DFT results

monoclinic K₂GeTe₄ [P2₁/c, #14] by derived from HSE06, and from the Bethe-Salpeter equation (on r2SCAN's bands, from G0W0's gap), with any spin-orbit correction → spin-orbit-corrected transition energy of the lowest dipole-allowed exciton 2.10 eV
wolframite-type ScNbO4 [P2/c] by derived from HSE06, and from the Bethe-Salpeter equation (on r2SCAN's bands, from G0W0's gap), with any spin-orbit correction → spin-orbit-corrected transition energy of the lowest dipole-allowed exciton 4.81 eV
Ta2O3(TeO3)2 [P21/c] by derived from HSE06, and from the Bethe-Salpeter equation (on r2SCAN's bands, from G0W0's gap), with any spin-orbit correction → spin-orbit-corrected transition energy of the lowest dipole-allowed exciton 4.55 eV
scheelite-type ZrGeO₄ by derived from HSE06, and from the Bethe-Salpeter equation (on r2SCAN's bands, from G0W0's gap), with any spin-orbit correction → spin-orbit-corrected transition energy of the lowest dipole-allowed exciton 5.78 eV
rhombohedral Na₃NdBr₆ [R3̄, #148], gap: G0W0 by derived from HSE06, and from the Bethe-Salpeter equation (on r2SCAN's bands, from G0W0's gap), with any spin-orbit correction → spin-orbit-corrected transition energy of the lowest dipole-allowed exciton 5.76 eV
rhombohedral ZnScGaO₄ [R3m, #160] by derived from HSE06, and from the Bethe-Salpeter equation (on r2SCAN's bands, from G0W0's gap), with any spin-orbit correction → spin-orbit-corrected transition energy of the lowest dipole-allowed exciton 4.46 eV
SmI3·9H2O [Pmmn] by derived from HSE06+D3, and from the Bethe-Salpeter equation (on r2SCAN's bands, from G0W0's gap), with any spin-orbit correction → spin-orbit-corrected transition energy of the lowest dipole-allowed exciton 5.97 eV
cubic Y₃InO₆ [Ia3̄, #206], gap: G0W0 by derived from HSE06, and from the Bethe-Salpeter equation (on r2SCAN's bands, from G0W0's gap), with any spin-orbit correction → spin-orbit-corrected transition energy of the lowest dipole-allowed exciton 4.27 eV
hexagonal Cs₂TiGe₃O₉ [P6₃/m, #176] by derived from HSE06, and from the Bethe-Salpeter equation (on r2SCAN's bands, from G0W0's gap), with any spin-orbit correction → spin-orbit-corrected transition energy of the lowest dipole-allowed exciton 4.63 eV
melilite-type Sr₂ZnGe₂O₇ by derived from HSE06, and from the Bethe-Salpeter equation (on r2SCAN's bands, from G0W0's gap), with any spin-orbit correction → spin-orbit-corrected transition energy of the lowest dipole-allowed exciton 5.42 eV